Q: What does r²SCAN+rVV10//rev-vdW-DF2 give for *MoOCl4 → *MoCl4 + *O on Mo(110) predosed with hydrogen to 5.3 atoms nm⁻² (in-plane cell area 1.12 nm²) (remark: the same calculation in rev-vdW-DF2 missed its lab check on clean surfaces' barriers; the saddle has no imaginary mode on a rigid slab)?
A: The energy of the transition state relative to the gas-phase reactant is -6.51 eV and the energy of the transition state less that on the clean surface, both relative to the gas is 0.10 eV.

Q: What does optB88-vdW//rev-vdW-DF2 give for *SiH4 → *SiH3 + *H on Ru(0001) predosed with silicon to 11.8 atoms nm⁻² (in-plane cell area 1.02 nm²) (remark: the same calculation in rev-vdW-DF2 missed its lab check on clean surfaces' barriers; the layer has a lower arrangement that the search missed)?
A: The energy of the transition state relative to the gas-phase reactant is 0.03 eV.